Simulation summary

Q: What does r²SCAN give for Ge-substituted anatase TiO₂ (I41/amd) ([Ge] = 1.8×10²¹ cm⁻³, 6.25% of Ti sites) (periodic array of neutral dopants, at the undoped r2SCAN lattice, site symmetry -42m) (remark: not checked against measurements)?
A: The average bond length around Ge is 1.901 Å, the shortest bond length around Ge is 1.896 Å, the largest distance from Ge to a nearest neighbor is 1.903 Å, the magnitude of the Ge off-centring from the lattice site is 0.00 Å and the average first-shell distance around the replaced atom in the undoped lattice is 1.951 Å.